Calculated properties

TiBeP (P63/mmc)
functional: DFT-r2SCAN
formation energy: -0.72 eV/atom

Na5InS4 (P21/m)
functional: DFT-r2SCAN
volume: 23.2 Å³/atom

scheelite-type NaReO4
functional: r2SCAN+rVV10
density: 5.68 g/cm³
energy above competing phases: -191 meV/atom
cohesive energy: 5.42 eV/atom
experimental value: density = 5.24 g/cm³

cubic LaMg2Ag (No. 225)
functional: DFT-r2SCAN
formation energy: -0.09 eV/atom

monoclinic CsCrF3 (No. 15)
functional: r2SCAN+U
formation energy: -2.82 eV/atom

tetragonal SrAu2O4 (No. 88)
functional: r2SCAN+rVV10
net magnetic moment: 0.00 μB/atom

dolomite (CaMg(CO3)2)
functional: diffusion Monte Carlo on cohesion (with LDA's fixed nodes)
cohesive energy by diffusion Monte Carlo: 5.85 eV per atom

hexagonal LiMn3Co3P4 (No. 187)
functional: DFT (LDA)
formation energy: -0.73 eV/atom

hexagonal GdZnSi (No. 187)
functional: DFT-r2SCAN
mean binding energy of H in the voids: 0.37 eV per atom
swelling on filling with H: 1.7 %
H atoms taken up per formula unit: 1
energy above rivals once filled with H: -27 meV per atom
mean binding energy of the H that fills it: 0.37 eV

RbPdBr3 (Pm-3m)
functional: DFT-r2SCAN
density: 5.03 g/cm³
energy above competing phases: 11 meV/atom
cohesive energy: 2.84 eV/atom
states at Fermi level: 0.24 per eV per atom

orthorhombic CsCdSbTe3 (No. 63)
functional: r2SCAN+rVV10
density: 5.66 g/cm³
energy above competing phases: 0 meV/atom
cohesive energy: 2.69 eV/atom

monoclinic BaMnAs2 (No. 11)
functional: DFT-r2SCAN
largest atomic moment: 3.97 μB
magnetisation: 0.00 T
size of the spin polarisation at Fermi level: 0.0 %
lead of parallel spins over the best other order: -434 meV per magnetic atom

LiGeI3 (R3m)
functional: r2SCAN+D4
formation energy: -0.69 eV/atom

trigonal Ba2Be2O(BO3)2 (No. 149)
functional: DFT-r2SCAN
density: 4.38 g/cm³
energy above competing phases: -7 meV/atom
cohesive energy: 6.37 eV/atom

orthorhombic Ca3VN3 (No. 63)
functional: DFT-r2SCAN
formation energy: -1.26 eV/atom

triclinic FeHf(BO3)2 (No. 2)
functional: DFT-PBE
formation energy: -2.38 eV/atom

orthorhombic Si2N3H (No. 36)
functional: DFT-PBE
formation energy: -0.92 eV/atom

cubic Na4CoH6 (No. 229)
functional: DFT-r2SCAN
density: 1.80 g/cm³
energy above competing phases: 92 meV/atom
cohesive energy: 2.30 eV/atom
states at Fermi level: 0.13 per eV per atom

rhombohedral ordered Hf0.2Ti0.8P (No. 166)
functional: DFT-r2SCAN
net magnetic moment: 0.00 μB/atom

melilite-type Y2Be2SiO7
functional: DFT-r2SCAN
formation energy: -3.45 eV/atom

Sc2InGa (P4/mmm)
functional: DFT-r2SCAN
largest atomic moment: 0.29 μB
magnetisation: 0.00 T
size of the spin polarisation at Fermi level: 0.0 %
lead of parallel spins over the best other order: -5 meV per magnetic atom

CsKTeI4 (Pmmm)
functional: DFT-HSE06
calculated least direct gap: 1.85 eV

trirutile Cr2MoO6
functional: r2SCAN+U
volume: 10.3 Å³/atom

rhombohedral NaAgF6 (No. 148)
functional: DFT-r2SCAN
density: 3.66 g/cm³
cohesive energy: 2.59 eV/atom

tetragonal Cs4ZrSe4 (No. 114), treated as non-magnetic
functional: DFT-PBE
formation energy: -1.32 eV/atom

Cu3Mg5O8 (Pccm)
functional: DFT-r2SCAN
largest altermagnetic splitting: 0.10 eV
mean altermagnetic splitting: 0.013 eV
lead of the best altermagnetic order over the best other: 4.6 meV per magnetic atom

ν-DyBO3
functional: DFT-r2SCAN
density: 6.67 g/cm³
energy above competing phases: 23 meV/atom
experimental value: density = 7.113 g/cm³ (χ-DyBO3 (triclinic), polymorph made under high pressure)

PdICl (P3m1)
functional: DFT-HSE06
calculated least direct gap: 1.61 eV

tetragonal KBiNi2O4 (No. 123)
functional: r2SCAN+rVV10
volume: 12.9 Å³/atom

monoclinic Th(AsO4)Cl (No. 12)
functional: DFT-HSE06
calculated band gap: 5.67 eV

rhombohedral La2Co3Zn14 (No. 166)
functional: DFT-r2SCAN
net magnetic moment: 0.00 μB/atom

HfReNi2B2 (P6222)
functional: DFT-r2SCAN
density: 12.66 g/cm³
energy above competing phases: 120 meV/atom
cohesive energy: 6.42 eV/atom
states at Fermi level: 0.74 per eV per atom